Calculated properties

Q: What does HSE06 give for Cs<sub>3</sub>Ag<sub>3</sub>P<sub>2</sub> [R-3m]?
A: The computed band gap is 2.14 eV.

Q: What does r²SCAN+rVV10 give for TaMn<sub>3</sub>Ge<sub>2</sub>C<sub>2</sub> [P3m1]?
A: The computed band gap is 0.00 eV.